Simulation summary

[r2SCAN+rVV10] CoZn3Te5 (space group P3, No. 143): E_form = -0.4 eV per atom
[r2SCAN+rVV10] Co3TiS5 (space group P-3m1): E_form = -0.8 eV per atom
[r2SCAN+rVV10] W2S5 (space group R3m): E_form = -0.6 eV per atom
[r2SCAN+U] Ti3ScO6 (space group I213, No. 199): E_form = -3.3 eV per atom
[r2SCAN+rVV10] La2SbO5 (space group Immm, No. 71): E_form = -2.8 eV per atom
[HSE06] OsBiO4 (space group P-1, No. 2): E_form = -0.9 eV per atom
[r²SCAN] CuPd7Mn13 (space group Imm2, No. 44): E_form = -0.3 eV per atom
[r²SCAN] Mg2CoB2 (space group Pbam): E_form = 0.1 eV per atom
[r2SCAN+rVV10] In2Hf2(Se2)(P2Se6)Se4 (space group P-1): E_form = -0.6 eV per atom
[r²SCAN] V2Ir3O10 (space group P42/mnm, No. 136): E_form = -1.6 eV per atom
[r²SCAN] OsRe4C (space group P-6m2, No. 187): E_form = 0.0 eV per atom
[r²SCAN] Fe2Ni7Si3O16 (space group R3m, No. 160): E_form = -1.9 eV per atom
[r²SCAN] SnCa3O4 (space group Amm2, No. 38): E_form = -2.7 eV per atom
[r²SCAN] Sc2B3N5 (space group P21, No. 4): E_form = -1.7 eV per atom
[r²SCAN] Sc3WN5 (space group P21/m): E_form = -1.6 eV per atom
[r²SCAN] Cu5ScO4 (space group Pc): E_form = -1.3 eV per atom
[r2SCAN+U] CuVF3 (space group F-43m): E_form = -2.2 eV per atom
[r²SCAN] Nb2Ba2O5 (space group Cmcm, No. 63): E_form = -2.9 eV per atom
[r2SCAN+rVV10] NiCu2N2F4 (space group P2/m, No. 10): E_form = -1.3 eV per atom
[r²SCAN] Fe2CuTlSe2S2 (space group Pm, No. 6): E_form = -0.5 eV per atom
[r²SCAN] Lu2Sr3O6 (space group C2/m, No. 12): E_form = -3.2 eV per atom
[r²SCAN] CrTmGe (space group Pnma, No. 62): E_form = -0.6 eV per atom
[r2SCAN+U] WPbO3 (space group P1, No. 1): E_form = -1.8 eV per atom
[r²SCAN] SrF2 (strontium fluoride) (space group P4/nmm, No. 129): E_form = -4.2 eV per atom; vs lab value: SrF2 (Fm-3m): formation enthalpy -1214.6 kJ/mol (298 K)
[r²SCAN] AlGaPtO5 (space group Cc, No. 9): E_form = -1.9 eV per atom
[r²SCAN] Mn2BaSbP (space group Cmcm, No. 63): E_form = -0.9 eV per atom
[HSE06] IrNi2O5 (space group P-1, No. 2): E_form = -0.9 eV per atom
[r²SCAN] Ti2AlN3 (space group R3m, No. 160): E_form = -1.7 eV per atom
[r²SCAN] Ac2O3 (actinium oxide) (space group P-3m1, No. 164): E_form = -3.6 eV per atom
[r2SCAN+rVV10] InAlSnO4 (space group P21/c): E_form = -2.2 eV per atom
[r2SCAN+rVV10] Si2CO6 (space group C2/c): E_form = -2.5 eV per atom
[r²SCAN] MgCu4O5 (space group C2/c, No. 15): E_form = -1.1 eV per atom